rev-vdW-DF2 gives an ordered monolayer of the alcohol C10H5F17O (R-OH → RO* + H*, R = 1H,1H,2H,2H-perfluorodecyl, H* on a surface anion) on bare rutile TiO2(110) (grafting density 3.49 molecules/nm², 2 per simulation cell) (remark: this kind of calculation missed its lab check; sensitive to the slab's thickness; such tilts were far too large; protons moved, so the layer isn't quite the equation's product) an average tail tilt angle from the surface normal of 26 deg.
DFT-r2SCAN gives near-interface V_Al, SiO2 on the polar faces of Al0.25Ga0.75N (at 3.1 Å into Al0.25Ga0.75N off interface 1, the Al0.25Ga0.75N (0001) metal-polar face bordering SiO2, with bonds to 4 N) (remark: one site in one model; includes a wider rearrangement of the stack; not converged with the cell's size; the same calculation in HSE06 missed its lab check) a trap energy ET − EV for the -2/-3 transition, with respect to the Al0.25Ga0.75N valence band of 1.67 eV.
DFT-r2SCAN predicts that a substitutional Ge impurity at the Zn site (Ge_Zn) in zinc blende SZn (F-43m, cubic) (charge state 0) has a mean Bader charge on 4 S atoms at 2.6 Å from the defect centre of -0.94 e, a mean Bader charge on 11 Zn atoms at 3.9 Å from the defect centre of 0.95 e and a mean Bader charge on 4 S atoms at 4.5 Å from the defect centre of -0.95 e.
r2SCAN on HSE06 geometries predicts that a substitutional Fe impurity at the Ga site (Fe_Ga) in beta-Ga2O3 (C2/m, monoclinic) (charge -1, spin 2, on the Ga site with 6 O at a mean 2.00 Å, about Cs symmetry, nucleus: O with 3 Ga at 1.84 to 2.04 Å and 1 Fe at 2.10 Å, 2.1 Å from the atom with the most spin, mean of 3 alike) has an integrated spin magnetization in the atom's Voronoi volume of 0.044 electrons.
RPBE//rev-vdW-DF2 predicts that the reaction SiH3N(CH3)2* → N(CH3)2* + SiH3* on Ni-terminated δ-Ni2Si(100) (axes b < a < c) precovered with 3.8 N(CH3)2 per nm² (1.05 nm² cell) (remark: the barrier may be too high, as the path starts above the reactants' lowest state; the layer rearranges into a higher form than its reference, and a lower one may exist) has an apparent activation barrier, referenced to the gas-phase reactant of 2.64 eV and an ETS(covered) − ETS(clean), both relative to the gas phase of 2.74 eV.
TASK on r2SCAN+rVV10 geometries gives 2H-WSe2 (P63/mmc) with 6.25% of the Se atoms replaced by F (2.0×10²¹ cm⁻³) (layered bulk, q = 0 dopants in a periodic supercell, cell fixed at the host r2SCAN+rVV10 lattice, dopant site m, spin-orbit coupling not included) (remark: not checked against measurements; another form is close in energy, and other methods may prefer it) an energy shift of the top of the valence band on doping, with the cores of the host atoms lined up of -0.034 eV, a valence-band-edge spectral weight after doping of 94 %, a F contribution to the valence band maximum of 0.6 %, a VBM exchange splitting ΔEex (minority − majority) of 0.065 eV, a host-core-aligned shift of the conduction band minimum (CBM) with doping of 0.046 eV and a conduction-band-edge spectral weight after doping of 72 %.
DFT-PBEsol gives the band of the O-H stretch of weakly hydrogen-bonded OH bonded to Si (2 modes per cell) at the reacting site after the step O-H* + HfCl4 → O-HfCl3* + HCl on Si0.5Ge0.5(100) with each dimer bearing OH at its Si end and H at its Ge end, on alternating sides from dimer to dimer along the row (cell area 1.2 nm²) (remark: one random arrangement of the alloy; the product may have lower forms) an avg. bond length (stretching bonds) of 0.976 Å.
r2SCAN+rVV10 predicts that Sn-doped antipolar orthorhombic Pbca HfO2 with 6.25% of the cation sites occupied by Sn (polar-phase (111) in-plane lattice, ε∥ = 0%, this phase in its lowest-energy epitaxial orientation, single quasirandom Hf30Sn2O64 supercell) (remark: not checked against measurements) has a calculated E_gap (counting any defect levels) of 4.51 eV.
transition-state theory on HSE06-D3(BJ)//r2SCAN+rVV10 predicts that the etch step *PH + HF(g) → F (on 1 Ga) + *PH-H (HF splitting its H-F bond; once the site has reacted with 1 HF) on clean GaP(110) surface (1.25 nm² surface cell) (remark: not checked against measurements; a higher saddle may lie on the way) has a log10 of the pseudo-first-order rate constant in s⁻¹ per free site, from the gas at 1 Torr and 250 °C of -0.8, a log10 of the pseudo-first-order rate constant in s⁻¹ per free site, from the gas at 1 Torr and 600 °C of 0.7, a log10(k/s⁻¹) from the adsorbed state at 25 °C of -9.3, a log10(k/s⁻¹) from the adsorbed state at 250 °C of 0.3 and a log10(k/s⁻¹) from the adsorbed state at 600 °C of 5.5.
DD-PBE0 on HSE06 geometries gives a substitutional Sc impurity at the Hf site next to a substitutional Ga impurity at the Hf site (Sc_Hf–Ga_Hf) in ordered Hf0.5Zr0.5O2 (Pc, monoclinic) (polar orthorhombic phase, Hf and Zr in alternate (001) planes, charge -1, spin 1/2, about C1 symmetry, nucleus: Hf with 7 O at 2.03 to 2.26 Å, 3.75 Å from the atom with the most spin) (remark: this charge is never the stable one; the isotropic part lacks core polarization) a ¹⁷⁷Hf Fermi contact hyperfine interaction of -3.63 MHz and a dipolar ¹⁷⁷Hf hyperfine coupling constant T (A∥ = a_iso + 2T) of 0.11 MHz.
harmonic transition-state theory on r2SCAN+rVV10//rev-vdW-DF2 gives RhH(CO)4(ads) → Rh(CO)4(ads) + H(ads) on Rh(111) at a NH precoverage of 6.0 nm⁻² (surface cell area 1.01 nm²) (remark: the same calculation in rev-vdW-DF2 missed its lab check on clean surfaces' barriers; the layer rearranges into a higher form than its reference, and a lower one may exist; the slab's lower magnetic state isn't used; may be too fast, as any rise to the separated fragments isn't counted) a log10 of the unblocked reaction probability per gas-surface encounter at 300 °C (no blocking by the layer) of 0.0.
r2SCAN+rVV10 gives an adsorbed 2-atom Cu cluster on the bare NiSi(010) surface, indexed in Pnma with the shortest axis as b (putative global minimum, including any reaction with the surface) (remark: this method missed its lab check; may include a change of the surface itself; it reacts with the surface, and a lower structure may well be missing; the thin slab distorts; the surface is metastable, as it has a lower form) an average adatom–adatom binding energy per atom of the cluster, isolated-adatom reference (positive = attractive) of -0.18 eV.
r2SCAN-D4//ωB97X-D3(BJ) gives the gas-phase ligand exchange PtHF5 + BH3 → PtH2F4 + BH2F (remark: not checked against measurements; a species has a lower, rearranged form; strong spin-orbit coupling is left out) a H(products) − H(reactants) at 298 K of -500.7 kJ mol⁻¹.
G0W0@ωB97X-D3(BJ)//ωB97X-D3(BJ) gives gaseous NiBr2 (name: nickel dibromide) (remark: not checked against measurements) an electron binding energy of occupied level 1, numbered downward from the highest with degenerate levels taken together of 10.9 eV, an electron binding energy of occupied level 2, numbered downward from the highest with degenerate levels taken together of 11.1 eV, an electron binding energy of occupied level 3, numbered downward from the highest with degenerate levels taken together of 11.2 eV, an electron binding energy of occupied level 4, numbered downward from the highest with degenerate levels taken together of 11.5 eV, an electron binding energy of occupied level 5, numbered downward from the highest with degenerate levels taken together of 11.8 eV and an electron binding energy of occupied level 6, numbered downward from the highest with degenerate levels taken together of 12.1 eV.
rev-vdW-DF2 gives the dissociation of Ru(cyclo[CH2CHCHCHCHCH])(CO)3* into Ru(CO)3* and cyclo[CH2CHCHCHCHCH]* on Al/Ru-terminated RuAl(110) (remark: this method missed its lab check; a ligand is bound by another atom than usual; an earlier saddle may be higher) an activation energy (Ea) relative to the adsorbed reactant state of 0.29 eV.
PBEsol on HSE06 geometries predicts that a substitutional O impurity at the C site next to a substitutional Ga impurity at the Si site (O_C–Ga_Si) in 4H-CSi (P6_3mc, hexagonal) (4H polytype, charge 0, spin 1/2, on the hexagonal site of Si and the quasi-cubic site of C, about C1 symmetry, nucleus: C with 4 Si at 1.88 to 1.89 Å, 4.6 Å from the atom with the most spin) has an A_iso(¹³C) of 30.3 MHz, an anisotropic ¹³C HFC A_aniso (A∥ = A_iso + 2A_aniso) of 1.01 MHz and an integrated spin magnetization in the atom's Voronoi volume of 0.014 electrons.